Computed values

Within LAK on r2SCAN geometries, an In atom (with a share of the trapped electrons; neighbours O at 2.13, 2.21, 2.24, 2.27 and 2.47 Å; nearest metal In at 2.84 Å; 5.51 Å from the defect) at an O vacancy holding one H (charge -1; as H on metal; the missing O was bonded to 1 In, 1 Ga and 2 Zn; nearest metals Zn at 1.6 Å, Zn at 1.9 Å, Ga at 2.2 Å, In at 2.6 Å and Ga at 3.0 Å) in melt-quenched amorphous InGaZnO₄ (quench rate 3 K/ps) (remark: such values missed their lab check, which had only other elements; a learned potential made the glass; metals trap two of the electrons, and in HSE06 such forms are almost never as stable as charge +1; the sign means little, as η is near 1) is found to have an indium-115 quadrupolar coupling C_Q of 249 MHz and a quadrupolar asymmetry of 0.96.